DFT results

Formula & Symmetry & System & Method & Result \\
\hline
LuCo3 & R-3m & - & r²SCAN & energy above hull (E_hull) 5 meV/atom; D(E_F) 0.68 per eV per atom; bare linear specific-heat coefficient γ_b 6.40 mJ/(mol K²) \\
YBiTe3 & R3m & - & r²SCAN+rVV10 and r²SCAN & electron polaron mass 1.3 m_e \\
Ba3Co(CN)3 & P63/m & - & HSE06+SOC & intrinsic σ/τ at 600 K 0.00010 ×10¹⁸ per Ω m s; intrinsic σ/τ at 900 K 0.0075 ×10¹⁸ per Ω m s \\
SrAg2AsS4 & I222 & - & r²SCAN & nearest-neighbour As–S distance 2.33 angstrom; nearest-neighbour Ag–S distance 2.48 angstrom; nearest-neighbour Sr–S distance 3.17 angstrom \\
Ti12Nb6Ir & R-3 & recoil-free γ-ray resonance absorption by iridium-193 & r²SCAN & electric quadrupole splitting at the iridium nucleus -0.49 mm/s; iridium electric field gradient (V_zz) -3.20 ×10²¹ V/m²; (V_xx − V_yy)/V_zz at the Ir site 0.00 \\
HgInBr & P4/nmm & - & r²SCAN+rVV10 & mercury electric field gradient (V_zz) 11.2 ×10²¹ V/m²; (V_xx − V_yy)/V_zz at the Hg site 0.00; absolute value of the nuclear quadrupole coupling constant of mercury 105 MHz; highest Hg NQR frequency 52.4 MHz \\
Ti3NiPt2GaAl2 & Amm2 & - & r²SCAN & (V_xx − V_yy)/V_zz at the Ni site 0.25; platinum electric field gradient (V_zz) 25.7 ×10²¹ V/m²; (V_xx − V_yy)/V_zz at the Pt site 0.25 \\
YZrIn2 & Pmmm & - & r²SCAN & T_CW 222 K \\
Ca8Pt3Au2 & Cmmm & recoil-free γ-ray resonance absorption by gold-197 & r²SCAN & electric quadrupole splitting at the gold nucleus -0.72 mm/s; gold electric field gradient (V_zz) -6.80 ×10²¹ V/m²; (V_xx − V_yy)/V_zz at the Au site 0.03 \\
Ga3O3(PO4) & R3m & Cl_O, Wyckoff position 9b at (0.21, 0.79, 0.77), most favourable chemical potential limit for the defect & r²SCAN with HSE06 band edges & defect formation energy at mid-gap 0.61 eV \\
RuIrO4 & Cmmm & - & r²SCAN & mean spins by Hirshfeld partitioning (Ru) 0.67 μB \\
Cs2HgU3S8 & Cm & - & r²SCAN+rVV10 & mercury electric field gradient (V_zz) -10.7 ×10²¹ V/m²; (V_xx − V_yy)/V_zz at the Hg site 0.73; absolute value of the nuclear quadrupole coupling constant of mercury 100 MHz; highest Hg NQR frequency 54.3 MHz \\